Within DD-PBE0 on HSE06 geometries, Hf on Al's site next to Sc on Al's site in wurtzite AlN (space group P63mc) (charge 0, spin 1/2, about C1 symmetry, nucleus: Al with 4 N at 1.88 to 1.89 Å, 5.32 Å from the atom with the most spin) (remark: the isotropic part lacks core polarization) is found to have an isotropic hyperfine parameter a for ²⁷Al of 18.2 MHz and an axial part b of the aluminum-27 hyperfine interaction (A∥ = A_iso + 2b) of 0.86 MHz.

A pair made of Zn on the Al site and a H interstitial defect in sapphire (aluminum(III) oxide) (charge +1, spin 1/2, about C1 symmetry, nucleus: Al with 6 O at 1.84 to 1.95 Å, 1.93 Å from the atom with the most spin) was studied in HSE06 (remark: the isotropic part lacks core polarization), where its isotropic hyperfine parameter a for ²⁷Al equals -15.0 MHz and its axial part b of the aluminum-27 hyperfine interaction (A∥ = A_iso + 2b) equals 0.97 MHz.